La3Ga3Ge (Imm2), (010) surface, 11.1 Å film
functional: HSE06
work function Φ: 3.41 eV

BaLaRu2Ge2 (P4mm), Ni substituting for Ru, 1 in 8
functional: r2SCAN
density of states N(E) averaged over approximately EF ± 0.4 eV: 0.640 states/eV per atom

ordered Zn0.75Hg0.25S0.75Te0.125Se0.125 (Imm2, #44)
functional: HSE06
calculated band gap Eg: 1.63 eV

Pd3Pt3GeSi2 (P3, #143), neutral O_i defect, 27-atom cell
functional: LDA
density of states N(E) averaged over approximately EF ± 0.4 eV: 0.305 states/eV per atom

Rb2HgO2 (I4/mmm), N substituting for O, 1 in 18
functional: HSE06
calculated energy gap between occupied and unoccupied states: 2.137 eV
net spin magnetization integrated over the cell: 1 μB
maximum site-projected spin moment: 0.599 μB

Ba2In (Pnma), (100) surface, 15.7 Å film
functional: PBEsol
work function Φ: 2.31 eV

SnLa3Sb2 (Immm, #71)
functional: r2SCAN+SOC
volume per atom: 35.4 Å³/atom

Nb6Ru7 (R-3m)
functional: PBEsol
formation energy per atom: -0.13 eV/atom

CuAgSb (P4/nmm, #129), Pb_Sb defect, 1 in 8
functional: r2SCAN+SOC
density of states N(E) averaged over approximately EF ± 0.4 eV: 0.310 states/eV per atom

Y4CSn2 (I4/mmm, #139), neutral V_Y defect (10-fold site), 35-atom cell, from the pure elements
functional: PBEsol
defect formation enthalpy ΔHf: 3.72 eV

Heusler InCu2Sm
functional: PBEsol
remark: not the ground state
density of states N(E) averaged over approximately EF ± 0.2 eV: 2.775 states/eV per atom
average Fermi velocity: 1.112 10⁵ m/s
spin polarisation near the Fermi level: 74.85 %

Ni3Co5Fe2 (P3m1, #156)
functional: rMS-RPBEl
remark: doubtful: it includes the strain energy of another functional's geometry
formation energy per atom: 0.04 eV/atom